Simulation summary

PBE+D3 predicts that Si<sub>2</sub>GeO<sub>6</sub> (C222, No. 21) has a volume of 15 A^3/atom.

rSCAN predicts that TiTaMo6 (P4/mmm) (at 3 GPa) has a DOS within ~0.2 eV of E<sub>F</sub> of 0.542 states/eV per atom.

DFT-PBE predicts that HfGe2SiO8 (P3) (-1.2% biaxial strain in the (0001) plane) (remark: doubtful) has a directional harmonic mean hole mass ⟨1/m<sub>h</sub>*⟩⁻¹ of 2.774 m0.

DFT-PBEsol gives Li<sub>2</sub>MgPb (P6<sub>3</sub>/mmc, No. 194) (+1.2% biaxial strain in the (10-10) plane) a lattice parameter c of 8.746 angstrom, a density of 4.518 g/cm³, a ⟨d<sub>NN</sub>⟩ of 2.853 angstrom, a minimum first-shell distance around Pb of 2.809 angstrom, a d<sub>max</sub> from Pb to its first coordination shell of 3.201 angstrom and an out-of-plane strain normal to (10-10) of -0.379 %.

DFT-r2SCAN gives RuCoNiSi6 (I4mm) (at 4.5 GPa) a DOS within ~0.2 eV of E<sub>F</sub> of 0.309 states/eV per atom.

DFT-PBEsol predicts that ordered Mg<sub>0.5</sub>Zn<sub>0.5</sub>O (P4/mmm, No. 123) (-4.5% uniaxial strain along [100]) has a strain energy per atom of 17.41 meV per atom and a stress along the uniaxial loading direction (positive for tension) of -13.19 GPa.

SevenNet-0 (machine-learned potential) predicts that a sheet of HfS2 has a lowest zone-centre optic mode frequency (negative when imaginary) of 149.2 1/cm.

DFT-PBEsol predicts that AlIn<sub>2</sub>P<sub>2</sub>As (I-4m2, No. 119) has an effective mass of electrons of 0.08 m0.

PET-OMAD-S (machine-learned potential) predicts that alpha-GeTe has a bulk modulus B of 40 GPa. In the lab, GeTe (R3m) shows a bulk modulus of 49.9 GPa.

DFT-PBEsol predicts that ordered AgCl<sub>0.6</sub>I<sub>0.4</sub> (Immm, No. 71) (+3% biaxial strain in the (001) plane) has a unit cell dimension a of 4.167 angstrom, a b-axis length of 5.890 angstrom, a lattice parameter c of 19.01 angstrom, a density of 6.402 g/cm³, a ⟨d<sub>NN</sub>⟩ of 2.760 angstrom and a minimum first-shell distance around Cl of 2.707 angstrom.

DFT-PBE gives a sheet of VTe2 (+2.25% uniaxial strain in its plane, at right angles to a shortest lattice vector) a highest spin moment of any atom of 1.072 μB, a strain energy per atom of 2.254 meV per atom and a uniaxial membrane stress (negative in compression) of 0.752 N/m.

DFT-PBEsol predicts that Mo5Ni (Cmmm) (at 7.5 GPa) has a unit cell dimension a of 3.167 angstrom, a b-axis length of 12.65 angstrom, a lattice parameter c of 4.254 angstrom, a density of 10.49 g/cm³ and a ⟨d<sub>NN</sub>⟩ of 2.599 angstrom.

rev-vdW-DF2 gives SnC (P6<sub>3</sub>/mmc, No. 194) a density of 5.233 g/cm³, a ⟨d<sub>NN</sub>⟩ of 2.074 angstrom, a unit cell dimension a of 3.593 angstrom, a lattice parameter c of 7.421 angstrom and an average distance from the Sn site to its 3 nearest neighbors of 2.074 angstrom.

DFT-PBE gives ordered Ge<sub>0.2</sub>Si<sub>0.8</sub>C (P3m1, No. 156) (on the lattice of SnSi4C5) a calculated bandgap energy of 1.7 eV.

SCAN gives Pb<sub>3</sub>Sn<sub>2</sub>TiO<sub>9</sub> (Pm, No. 6) a calculated bandgap energy of 2.3 eV.

DFT-r2SCAN gives W<sub>2</sub>Cr<sub>5</sub>N<sub>7</sub> (P-6m2, No. 187) a DOS within ~0.4 eV of E<sub>F</sub> of 0.791 states/eV per atom.

PET-OMat-S (machine-learned potential) gives half-Heusler HfNiSi (+2.25% uniaxial strain along [001]) (remark: without LO-TO splitting) an ω<sub>max</sub>(Γ) of 310 1/cm.

LAK predicts that MnFeAs (P4/nmm) (+1.5% uniaxial strain along [110]) has a net spin moment of 0.0 μB/atom.

PBE0@PBE gives TaNbO5 (P21/m) a calculated bandgap energy of 4.3 eV.

DFT (LDA) gives cubic PbTiO<sub>3</sub> (Pm-3m, No. 221) (started as Pm-3m) (remark: doubtful: it includes the strain energy of another functional's geometry) an energy relative to the P4mm phase of 11.52 meV per atom.

DFT (LDA) gives YIn<sub>3</sub>N<sub>4</sub> (Cmmm, No. 65) a lowest zone-centre optic mode frequency (negative when imaginary) of 113.9 1/cm.

DFT-PBE predicts that AuGaSeTe (P4/mmm, No. 123) has a calculated bandgap energy of 0.0 eV.

HSE06@PBE predicts that KGaSe<sub>2</sub> (I-42d, No. 122) (+0.8% biaxial strain in the (001) plane) has a calculated bandgap energy of 2.5 eV.

vdW-DF-cx predicts that Si<sub>6</sub>C<sub>5</sub> (C2/m, No. 12) (remark: doubtful: it includes the strain energy of another functional's geometry) has an E<sub>f</sub> of 0.6 eV atom⁻¹.

GLLB-SC predicts that BeZnSe<sub>2</sub> (P3m1, No. 156) has a calculated bandgap energy of 3.6 eV.

DFT-PBE gives Zr<sub>5</sub>TaC<sub>4</sub> (P3m1, No. 156) an E<sub>f</sub> of -0.7 eV atom⁻¹.

DFT-PBE gives CuHg<sub>3</sub>S<sub>4</sub> (Pmm2, No. 25) (-2% biaxial strain in the (010) plane) a DOS within ~0.2 eV of E<sub>F</sub> of 0.385 states/eV per atom.

DFT-r2SCAN predicts that ordered ZnSe<sub>0.2</sub>Te<sub>0.8</sub> (R3m, No. 160) has an effective mass of electrons of 0.14 m0.

DFT-PBE gives TaOSe (Pmn21) a DOS within ~0.2 eV of E<sub>F</sub> of 0.527 states/eV per atom.

DFT-PBEsol predicts that VZrTi<sub>2</sub>Si<sub>8</sub> (Amm2, No. 38) has a DOS within ~0.4 eV of E<sub>F</sub> of 0.381 states/eV per atom.

rSCAN gives TiSi<sub>2</sub> (I4/mmm, No. 139) a DOS within ~0.2 eV of E<sub>F</sub> of 0.698 states/eV per atom and an average Fermi velocity of 4.830 10⁵ m/s.

rev-vdW-DF2 predicts that GaB<sub>5</sub>N<sub>3</sub>P<sub>3</sub> (P-6m2, No. 187) (at 2 GPa) has a unit cell dimension a of 3.023 angstrom, a lattice parameter c of 18.91 angstrom, a density of 2.871 g/cm³, a ⟨d<sub>NN</sub>⟩ of 1.749 angstrom, a minimum first-shell distance around Ga of 1.745 angstrom and a d<sub>max</sub> from Ga to its first coordination shell of 1.745 angstrom.